First-principles data

When YSiHBrF3 (P2/m) is calculated with DD-r2SCANH with spin-orbit coupling, the difference between the lowest direct and fundamental band gaps (E_dir − E_g) in DD-r2SCANH is 0.00 eV.

We ran DD-r2SCANH on MgKPO4 (P2_1) and found that its difference between the lowest direct and fundamental band gaps (E_dir − E_g) in DD-r2SCANH is 0.00 eV.

When Lu2Si2O7 (C2/m) is calculated with DD-r2SCANH with spin-orbit coupling, the difference between the lowest direct and fundamental band gaps (E_dir − E_g) in DD-r2SCANH is 0.00 eV.

We ran DD-r2SCANH with spin-orbit coupling on Sr3Lu4O9 (R32) and found that its difference between the lowest direct and fundamental band gaps (E_dir − E_g) in DD-r2SCANH is 0.00 eV.

When Ca2LuO2N (I4/mmm) is calculated with DD-r2SCANH with spin-orbit coupling, the difference between the lowest direct and fundamental band gaps (E_dir − E_g) in DD-r2SCANH is 0.04 eV.

We ran DD-r2SCANH with spin-orbit coupling on SnRhSbO6 (Pc) and found that its difference between the lowest direct and fundamental band gaps (E_dir − E_g) in DD-r2SCANH is 0.08 eV.

We ran DD-r2SCANH on BeMg3S4 (R3m) and found that its difference between the lowest direct and fundamental band gaps (E_dir − E_g) in DD-r2SCANH is 0.61 eV.

When MoTe3O9 (P31c) is calculated with DD-r2SCANH with spin-orbit coupling, the difference between the lowest direct and fundamental band gaps (E_dir − E_g) in DD-r2SCANH is 0.05 eV.